Simulation summary

DFT-r2SCAN gives calcium magnesium oxide (CaMgO2) (R-3m, rhombohedral) a B_0 of 136 GPa.
Boltzmann equation in r²SCAN predicts that MgSnAsP (Cc, monoclinic) (temperature: 300) has a r²SCAN-calculated mean κ_ph at room temperature of 14.1 W/(m·K), a lowest principal lattice thermal conductivity at room temperature from the phonon Boltzmann equation with r2SCAN force constants of 12.98 W/(m·K), a lattice thermal conductivity anisotropy ratio κ_max/κ_min at room temperature (BTE, r2SCAN) of 1.24, a ⟨Γ/ω⟩ (phonon BTE, r2SCAN, 300 K) of 0.82 % and an off-diagonal fraction κ_OD/κ_L at room temperature (BTE, r2SCAN) of 0.54 %.
r²SCAN+U predicts that a (10-14) slab of nickel titanium oxide (NiTiO3) (R3c, rhombohedral) has an E_surf of 1.53 J/m2.
DFT-r2SCAN predicts that intermetallic TaMn3Pd12 (P4/mmm, tetragonal) has a mass per unit volume of 11.26 g/cm³, a decomposition energy (negative if stable) of 11 meV per atom, an E_coh of 4.59 eV per atom and an electronic DOS g(E_F) of 0.52 per eV per atom.
PBEsol, with HSE06's band energies predicts that CuAu-ordered GaAlN2 (P-4m2, tetragonal) has a share of electron resistivity from LA and TA phonon scattering (nearest 5%) of 20 %, a momentum relaxation time τ_m of electrons of 160 fs, a best-axis electron mobility from a full-matrix-element calculation of 1100 cm2/V·s, a thermopower magnitude at an electron density of 10¹⁸ cm⁻³ from the same model of 290 μV K⁻¹, a DOS effective mass m*_d of electrons with HSE06 band energies of 0.28 m0 and a basal-plane electron mobility (tetragonal, trigonal or hexagonal crystal) of 1100 cm2/V·s.
the Bethe-Salpeter equation (on r²SCAN's bands) predicts that geikielite (MgTiO3) (R-3, rhombohedral) has an E_b^BSE (lowest singlet exciton) of 1.126 eV, a singlet–triplet energy gap ΔE_ST of 240.6 meV, a first bright exciton's oscillator strength in its most strongly absorbed polarisation of 4.4 per nm³, a total oscillator strength density of the lowest-lying bright exciton of 2.94 per nm³, an energy of the first non-dark singlet exciton relative to the lowest singlet of 11 meV and an E(first bright exciton) − E(S_1) of 11 meV.
linear response in r²SCAN predicts that Ca2Pd3 (Immm) has a λ_e-ph of 0.14.
r²SCAN+rVV10 predicts that indium aluminum antimonide (InAl7Sb8) (F-43m, cubic) has an average volume per atom of 29.8 Å3/atom.
DFT-r2SCAN gives AgGa3P2Se2 (P-4m2, tetragonal) a mass per unit volume of 4.96 g/cm³, a decomposition energy (negative if stable) of 18 meV per atom and an E_coh of 3.42 eV per atom.
Boltzmann equation in r²SCAN+rVV10 gives beryllium cadmium tin antimonide (BeCdSn2Sb4) (I-42m, tetragonal) (remark: without scattering by electrons) a lattice thermal conductivity anisotropy ratio κ_max/κ_min at room temperature (BTE, r2SCAN) of 1.16, a lowest principal lattice thermal conductivity at room temperature from the phonon Boltzmann equation with r2SCAN force constants of 9.63 W/(m·K) and a mean phonon thermal conductivity κ_ph at room temperature calculated using r2SCAN with van der Waals corrections of 10.7 W/(m·K).
r²SCAN+rVV10 with independent particles and HSE06's gap, at long wavelengths predicts that chalcopyrite CuAlTe2 has a static birefringence Δn (IPA) of 0.011 and a static refractive index in the independent-particle approximation of 2.83. In the lab, CuAlTe2 (I-42d) shows a refractive index of 3.3 (chalcopyrite).
r²SCAN+rVV10, for one domain at 0 K predicts that chalcopyrite GaAlAs2 (I-42d) has an absolute c-axis piezoelectric strain coefficient d_33 of 0.0 pC/N.